First-principles data

Formula  Symmetry  System  measured  Method  Remark  Result
Ti2AgCu3Al2  Pm, no. 6  -  -  PET-OMat-S (machine-learned potential)  -  ΔEf -0.15 eV atom⁻¹
NaSrTa2O6  Cmmm, no. 65  (001) plane strained biaxially by -2%  -  DFT-LDA  -  largest O–ligand distance in the first coordination shell 2.013 Å; εzz (z normal to the (001) plane) 1.015 %
Sr2ZrTiO6  P4/mmm  -  -  MACE-MPA-0 (machine-learned potential)  -  average volume per atom 13.6 Å^3/atom
In9Al2GaTe3Se9  P31m  +1% biaxial strain in the (0001) plane  -  MACE-MPA-0+D3(BJ) (machine-learned potential)  -  strain energy per atom 1.508 meV atom⁻¹; mean in-plane normal stress in the tension-positive convention 0.779 GPa
hexagonal yttrium orthoaluminate  -  (11-20) plane strained biaxially by +4.5%  -  PBE0@PBE  -  calculated smallest direct gap 5.932 eV
TaVO4  P-42_1m, no. 113  spin-polarized, FM  -  GGA-PBEsol  -  magnetic moment 0.33 μ_B/atom
hexagonal Mg2Ni  -  (11-20) plane strained biaxially by +2.4%  -  EAM (force field)  doubtful: it relaxed to a cell whose proportions differ from the given one's by over 8%  strain energy per atom 4.712 meV atom⁻¹; mean in-plane normal stress in the tension-positive convention 1.556 GPa
AgBr  F-43m  +0.5% biaxial strain in the (001) plane  unstrained AgBr (Fm-3m): electronic permittivity = 4.6; unstrained AgBr (bromyrite, Fm-3m): refractive index = 2.25 (at 589 nm, cubic)  GGA-PBE  doubtful  average electronic part of the relative permittivity 4.411; long-wavelength index of refraction (isotropic average) 2.100
KCuNbN2  P-4m2, no. 115  -  -  GGA-PBEsol  -  average volume per atom 16.8 Å^3/atom
AuSbS2  P4mm, no. 99  -  -  revPBE+D3(BJ)  -  density of states within about 0.2 eV of the Fermi energy 0.227 states/eV per atom; average band velocity magnitude at EF 10.62 10⁵ m/s
Ga3P2As  P3m1, no. 156  -  -  GGA-PBEsol  -  C13 37.26 GPa; C33 164.5 GPa; C44 44.05 GPa
rhombohedral BiAlO3  R3c  -0.75% biaxial strain in the (0001) plane  -  r²SCAN+D4  -  average volume per atom 10.8 Å^3/atom